Simulation summary

Q: What does r²SCAN give for CuRh5 (P4/mmm)?
A: The reflectance at a wavelength of 450 nm is 75 %, the reflectance at a wavelength of 550 nm is 79 %, the reflectance at a wavelength of 633 nm is 81 % and the reflectance at a wavelength of 650 nm is 82 %.

Q: What does r²SCAN give for Mg2VN3 (Cmc21)?
A: The m*_h,∥c is 0.79 m0, the effective hole mass parallel to b is 2.5 m0 and the hole effective mass along a is 4.1 m0.

Task: estimate the r²SCAN result for SnAu2Sc (Fm-3m).
Answer: L* 83, CIELAB a* -1, CIELAB yellow-blue coordinate b* 10 and chroma in the CIE L*a*b* colour space 10

Task: estimate the r2SCAN+U+rVV10 result for CrO5P (P-1).
Answer: number of electrons in occupied 3d states per Cr atom 3.9, occupied Cr 3d band center relative to the valence band maximum -4.03 eV, number of electrons in occupied 3p states per P atom 1.0, occupied P 3p band center relative to the valence band maximum -5.75 eV, number of electrons in occupied 2p states per O atom 4.8 and occupied O 2p band center relative to the valence band maximum -3.41 eV

Q: What does r²SCAN give for Mn5CrTi4 (P4/mmm)?
A: The total magnetic moment per atom is 0.42 μ_B/atom.

Q: What does r²SCAN give for Gd2Ta2O7Cl2 (C2/m)?
A: The maximum sphere-projected spin moment is 6.88 μ_B.

Q: What does r2SCAN+rVV10 give for Ta3SI7 (P3m1)?
A: The energy spacing of the two uppermost valence bands is 0.00 eV.

Task: estimate the r2SCAN+rVV10 shifted to the HSE06 gap result for C6H4Cl2CuN2S (P21/m).
Answer: static refractive index n(0) 2.00, optical permittivity ε_opt 4.00, refractive index at 589 nm 2.10, long-wavelength birefringence 0.437, 589 nm birefringence 0.505 and direct absorption onset at α = 1 μm⁻¹ 2.73 eV

Q: What does r²SCAN give for Hf2SiAs3 (P-4m2)?
A: The L* is 75, the CIELAB a* is 0.00, the CIELAB yellow-blue coordinate b* is -1 and the chroma in the CIE L*a*b* colour space is 1.

Task: estimate the r²SCAN result for Zn6Sc2Y (P6/mmm).
Answer: reflectance at a wavelength of 450 nm 38 %, reflectance at a wavelength of 550 nm 50 %, reflectance at a wavelength of 633 nm 59 % and reflectance at a wavelength of 650 nm 60 %

Q: What does r2SCAN+U give for Fe11MgO18 (P1)?
A: The effective hole mass 14° away from the [110] direction is 2.6 m0, the effective hole mass 18° away from the [011] direction is 3.5 m0 and the effective hole mass 22° away from the [1−10] direction is 6.2 m0.

Task: estimate the r²SCAN result for IrMo5Ta6 (Immm).
Answer: interband ε_2 at 0.5 eV 91, interband ε_2 at 0.75 eV 47, interband ε_2 at 1 eV 31, interband ε_2 at 1.25 eV 32, interband ε_2 at 1.5 eV 28 and interband ε_2 at 2 eV 27